Co2Al3 in I4/mmm
functional: r²SCAN
remark: the magnetic order is undecided
total magnetic moment per atom: 0.00 μ_B/atom

Ca3Mo2O7 in Cc
functional: r2SCAN+U
total magnetic moment per atom: 0.00 μ_B/atom

Ti4MoN4 in I4/m
functional: r²SCAN
total magnetic moment per atom: 0.00 μ_B/atom

Mg3SeS2 in P-3m1
functional: r²SCAN
total magnetic moment per atom: 0.00 μ_B/atom

Pr2NiRhO6 in P21/c
functional: r2SCAN+U
remark: 4f moments left out
total magnetic moment per atom: 0.00 μ_B/atom

Sc4Cr2O9 in P-3c1
functional: r2SCAN+U
total magnetic moment per atom: 0.00 μ_B/atom

RbAlO2 in Fd-3m
functional: r²SCAN
total magnetic moment per atom: 0.00 μ_B/atom

BeCdGe2As4 in I-4
functional: r²SCAN
total magnetic moment per atom: 0.00 μ_B/atom